Q: What does DFT (PBE) give for Al substituting for Ge in Hf5Ge3 in P63/mcm (8.33% Al)?
A: The unit cell dimension a is 8.008 angstrom, the lattice parameter c is 5.578 angstrom, the average nearest-neighbor distance at the 11-coordinate dopant site is 2.936 angstrom and the lattice volume change on a per-atom basis is 0.376 %.

Q: What does DFT-LDA give for the (10-10) surface of HfTiC2 in R-3m (5.5 Å film)?
A: The work function φ is 3.92 eV.

Q: What does revTPSS give for titanium vanadium oxide (TiVO4) in Pmn2_1?
A: The net magnetic moment μ is 0.17 μB/atom.

Q: What does DFT (PBEsol) give for a (110)-oriented B2 RuSi surface (film 6.2 angstroms in thickness)?
A: The work function φ is 4.96 eV.

Task: estimate the DFT (PBEsol) result for a (10-10)-oriented Pb6S5Se surface in P-3m1 (film 10.9 angstroms in thickness).
Answer: E_vac − E_CBM 4.12 eV

Q: What does DFT (PBE) give for Ga4N3As in Pmm2?
A: The crystal density is 5.809 g/cm³, the mean distance to the closest neighbouring atom is 2.051 angstrom, the unit cell dimension a is 3.378 angstrom, the b lattice parameter is 6.954 angstrom, the lattice parameter c is 4.818 angstrom and the mean N–neighbor distance (4 nearest neighbors) is 2.019 angstrom.

Task: estimate the DFT (PBEsol) result for the (110) surface of Pb5Se4Te in C2/m (8.2 Å film).
Answer: surface energy γ 0.43 J m⁻²

Q: What does DFT (PBEsol) give for ordered Sn0.125Ge0.875 in Cm?
A: The unit cell dimension a is 15.16 angstrom, the b lattice parameter is 4.094 angstrom and the lattice parameter c is 7.096 angstrom.

Q: What does Stillinger-Weber (force field) give for cadmium mercury zinc telluride (Cd2Hg3ZnTe6) in Cm?
A: The volume is 32.8 Å3/atom.

Q: What does r2SCAN meta-GGA give for HfSnSi2O8 in Fmm2 (remark: doubtful: the cell and its end members may not have kept one structure)?
A: The mixing enthalpy with respect to Fmmm HfSiO4 and Fmmm SnSiO4 is -11.66 meV per atom.

Q: What does rSCAN give for Cl_O in alpha-SnO (1 out of 16)?
A: The density of states N(E) averaged over approximately E_F ± 0.4 eV is 0.069 states/eV per atom.

Q: What does HSE06@PBE give for a (010)-oriented m-HfO2 surface (film 10.4 angstroms in thickness)?
A: The E_vac − E_CBM is 1.58 eV.
As measured, HfO2 (phase not stated) has an electron affinity of 2.5 eV.